- (101) surface of α-cristobalite SiO2 with 4.9 Q³ silanols/nm², loss peak (mostly the O-H stretch of OH bonded to Si) in the infrared difference spectrum (after less before, reacting groups only, field normal to the surface, 20 cm-1 line width) of the step O-H* + SiMe2(NMe2)2 → O-SiMe2(NMe2)* + HNMe2, supercell cross-section 1.6 nm²: r²SCAN+rVV10 (remark: not checked against measurements; the product may have lower forms) IIR lost per cell (one line of equal height) 8.3 km/mol
- β-Si3N4(0001) with surface densities of 6.0 nm⁻² for NH2 and 6.0 nm⁻² for NH, loss peak (mostly the scissor of NH2 bonded to Si) in the infrared difference spectrum (after less before, reacting groups only, field normal to the surface, 20 cm-1 line width) of the step N-H* + SiMe2(NMe2)2 → N-SiMe2(NMe2)* + HNMe2, supercell cross-section 1.5 nm²: r²SCAN+rVV10 (remark: not checked against measurements; the product may have lower forms) IIR lost per cell (one line of equal height) 56 km/mol